Simulation summary

transition-state theory on HSE06-D3(BJ)//r2SCAN+rVV10 run on amorphous HfO2 with 6.7 OH/nm², reaction Ru(tmm)(CO)3 → Ru(tmm)(CO)2* + CO (Ru(tmm)(CO)3 = tricarbonyl(trimethylenemethane)ruthenium) at a full inhibitor layer of ethanol (bound by EtOH + OH* → C2H5O* + H2O; 5.9 per nm²), less one molecule per cell,, supercell area 1.19 nm², p_gas = 10 Pa (remark: not checked against measurements; one patch of a glass that a learned potential made; with estimated vibrations) finished: log₁₀ of the net reaction rate per surface site (s⁻¹) at 150 °C, side reactions ignored = -23.5, log₁₀ of the net reaction rate per surface site (s⁻¹) at 250 °C, side reactions ignored = -19.0, log₁₀ of the net reaction rate per surface site (s⁻¹) at 350 °C, side reactions ignored = -16.0
r2SCAN run on F_O defect in a-In-Ga-Zn-O with a cation ratio of In:Ga:Zn = 4:1:1, charge state +1, F⁻ ion bound to In (2.27 Å), In (2.27 Å) and In (2.32 Å) (remark: a learned potential made the glass) finished: harmonic frequency of the defect's highest localized mode with the host clamped = 351 cm^-1, Bader partial charge on that fluorine = -0.81 e
RPBE + a Boltzmann size-effect model run on CaAg2Ge2 [I4/mmm, tetragonal], no grain boundaries, completely diffuse surface scattering, orientation average (remark: not checked against measurements; its bulk resistivity comes from a calculation that missed its lab check) finished: thin-film resistivity at 295 K and 5 nm thickness = 31.1 uOhm cm, thin-film resistivity at 295 K and 10 nm thickness = 23.2 uOhm cm, thin-film resistivity at 295 K and 20 nm thickness = 18.9 uOhm cm, thin-film resistivity at 295 K and 50 nm thickness = 16.3 uOhm cm
a collision-limit estimate on r2SCAN-D4//PBE0-D3(BJ) run on the gas-phase reaction WO → W + O (remark: not checked against measurements; spin-orbit coupling is treated only roughly; a ground state's spin is unsure) finished: log10 of an upper bound on the high-pressure rate constant in s⁻¹ at 200 °C = -56.2, log10 of an upper bound on the high-pressure rate constant in s⁻¹ at 300 °C = -43.6, log10 of an upper bound on the high-pressure rate constant in s⁻¹ at 400 °C = -34.7